{"compound": "amorphous Si3N4 film surface with NH2 and NH site densities of 4.3 and 4.3 nm⁻², respectively", "system": "H2O adsorbed on a full inhibitor layer of benzotriazole (bound by benzotriazole + NH2* → C6H4N3* + NH3; 3.4 per nm²), 1.16 nm² supercell", "method": "transition-state theory on optB88-vdW//r2SCAN+rVV10", "remark": "r2SCAN+rVV10 missed its lab check on layers' densities and losses; one patch of a glass that a learned potential made; the slab has a lower form", "Arrhenius activation energy of molecular desorption (250 °C) [eV]": 0.54, "log10 of the rate constant of molecular desorption in s⁻¹ (150 °C)": 9.3, "log10 of the rate constant of molecular desorption in s⁻¹ (250 °C)": 10.5, "log10 of the rate constant of molecular desorption in s⁻¹ (350 °C)": 11.4, "log10 of the rate constant of molecular desorption in s⁻¹ (450 °C)": 11.9}
{"compound": "a-HfO2 (6.7 OH/nm²)", "system": "dichlorobis(cyclopentadienyl)hafnium adsorbed on a full inhibitor layer of acetic acid (bound by AcOH + OH* → C2H3O2* + H2O; 6.7 per nm²), less one molecule per cell,, 1.19 nm² supercell", "method": "transition-state theory on HSE06-D3(BJ)//r2SCAN+rVV10", "remark": "not checked against measurements; a better pose may have been missed; one patch of a glass that a learned potential made; with estimated vibrations", "Arrhenius activation energy of molecular desorption (250 °C) [eV]": 0.71, "log10 of the rate constant of molecular desorption in s⁻¹ (150 °C)": 9.2, "log10 of the rate constant of molecular desorption in s⁻¹ (250 °C)": 10.8, "log10 of the rate constant of molecular desorption in s⁻¹ (350 °C)": 11.9}
{"compound": "a-Al2O3 (7.2 OH/nm²)", "system": "N,N-dimethylaniline adsorbed, 1.11 nm² supercell", "method": "transition-state theory on ωB97M-V//r2SCAN+rVV10", "remark": "not checked against measurements; one patch of a glass that a learned potential made; the slab has a lower form", "Arrhenius activation energy of molecular desorption (250 °C) [eV]": 1.44, "log10 of the rate constant of molecular desorption in s⁻¹ (150 °C)": 2.2, "log10 of the rate constant of molecular desorption in s⁻¹ (250 °C)": 5.5, "log10 of the rate constant of molecular desorption in s⁻¹ (350 °C)": 7.7, "log10 of the rate constant of molecular desorption in s⁻¹ (450 °C)": 9.3}
{"compound": "a-TiO2 (4.1 OH/nm²)", "system": "MoO2Cl2 adsorbed on a full inhibitor layer of trimethoxy(propyl)silane (bound by Si(nPr)(OMe)3 + H* → SiC5H13O2* + CH4O; 2.0 per nm²), less one molecule per cell,, 1.46 nm² supercell", "method": "transition-state theory on ωB97M-V//r2SCAN+rVV10", "remark": "not checked against measurements; one patch of a glass that a learned potential made; with estimated vibrations", "Arrhenius activation energy of molecular desorption (400 °C) [eV]": 1.29, "log10 of the rate constant of molecular desorption in s⁻¹ (250 °C)": 5.0, "log10 of the rate constant of molecular desorption in s⁻¹ (400 °C)": 7.8, "log10 of the rate constant of molecular desorption in s⁻¹ (550 °C)": 9.6}
{"compound": "amorphous SiO2 with 4.1 OH per nm²", "system": "HfCl4 adsorbed on a full inhibitor layer of butyl(dimethylamino)dimethylsilane (bound by SiMe2(nBu)(NMe2) + H* → SiC6H15* + C2H7N; 2.1 per nm²), 1.45 nm² cell", "method": "transition-state theory on ωB97M-V//r2SCAN+rVV10", "remark": "not checked against measurements; one patch of a glass that a learned potential made; the slab has a lower form; with estimated vibrations", "Arrhenius activation energy of molecular desorption (250 °C) [eV]": 0.96, "log10 of the rate constant of molecular desorption in s⁻¹ (150 °C)": 5.9, "log10 of the rate constant of molecular desorption in s⁻¹ (250 °C)": 8.1, "log10 of the rate constant of molecular desorption in s⁻¹ (350 °C)": 9.5}
{"compound": "bare TiN(100)", "system": "SiH2I2 adsorbed on a full inhibitor layer of aniline (bound by aniline → C6H6N* + ½ H2; 4.5 per nm²), less one molecule per cell,, 1.78 nm² cell", "method": "transition-state theory on optB88-vdW//r2SCAN+rVV10", "remark": "not checked against measurements; with estimated vibrations", "Arrhenius activation energy of molecular desorption (400 °C) [eV]": 0.79, "log10 of the rate constant of molecular desorption in s⁻¹ (250 °C)": 9.1, "log10 of the rate constant of molecular desorption in s⁻¹ (400 °C)": 10.8, "log10 of the rate constant of molecular desorption in s⁻¹ (550 °C)": 11.9}
{"compound": "bare Ru(0001)", "system": "HfCl4 adsorbed on a full inhibitor layer of trimethoxy(propyl)silane (bound by Si(nPr)(OMe)3 → SiC6H15O3* + ½ H2; 1.9 per nm²), 1.57 nm² cell", "method": "transition-state theory on optB88-vdW//r2SCAN+rVV10", "remark": "not checked against measurements; with estimated vibrations", "Arrhenius activation energy of molecular desorption (250 °C) [eV]": 0.93, "log10 of the rate constant of molecular desorption in s⁻¹ (150 °C)": 5.9, "log10 of the rate constant of molecular desorption in s⁻¹ (250 °C)": 8.0, "log10 of the rate constant of molecular desorption in s⁻¹ (350 °C)": 9.4}
{"compound": "clean molybdenum (110) surface", "system": "bis(ethylbenzene)molybdenum adsorbed on a full inhibitor layer of aniline (bound by aniline → C6H6N* + ½ H2; 2.6 per nm²), 1.54 nm² supercell", "method": "transition-state theory on r2SCAN+rVV10", "remark": "not checked against measurements; a structure isn't fully relaxed; with estimated vibrations", "Arrhenius activation energy of molecular desorption (250 °C) [eV]": 0.82, "log10 of the prefactor of molecular desorption in s⁻¹ (250 °C)": 18.4, "log10 of the rate constant of molecular desorption in s⁻¹ (150 °C)": 8.6, "log10 of the rate constant of molecular desorption in s⁻¹ (250 °C)": 10.5, "log10 of the rate constant of molecular desorption in s⁻¹ (350 °C)": 11.8}
{"compound": "clean copper (111) surface", "system": "RuO4 adsorbed on a full inhibitor layer of butylphosphonic acid (bound by BuPO3H2 → PC4H10O3* + ½ H2; 5.4 per nm²), 1.48 nm² supercell", "method": "transition-state theory on optB88-vdW//r2SCAN+rVV10", "remark": "not checked against measurements; the adsorbed precursor is ionized, so this holds only at about one per cell; with estimated vibrations", "Arrhenius activation energy of molecular desorption (250 °C) [eV]": 0.44, "log10 of the rate constant of molecular desorption in s⁻¹ (150 °C)": 10.1, "log10 of the rate constant of molecular desorption in s⁻¹ (250 °C)": 11.1, "log10 of the rate constant of molecular desorption in s⁻¹ (350 °C)": 11.8}
{"compound": "bare W(110)", "system": "bis(tert-butylimido)bis(dimethylamido)molybdenum adsorbed on a full inhibitor layer of butanal (bound by butanal → C4H7O* + ½ H2; 4.0 per nm²), less one molecule per cell,, 1.48 nm² cell", "method": "transition-state theory on rev-vdW-DF2//r2SCAN+rVV10", "remark": "not checked against measurements; with estimated vibrations", "Arrhenius activation energy of molecular desorption (250 °C) [eV]": 0.77, "log10 of the rate constant of molecular desorption in s⁻¹ (150 °C)": 10.6, "log10 of the rate constant of molecular desorption in s⁻¹ (250 °C)": 12.3}